Computed values

r2SCAN gives an excess Tl atom in non-crystalline Al<sub>2</sub>O<sub>3</sub> (charge 0, mean over cells' lowest sites) (remark: this method missed its lab check; a learned potential made the glass; charge or spin leaves the guest in some cells) a distance from Tl to its nearest neighbor of 2.50 Å.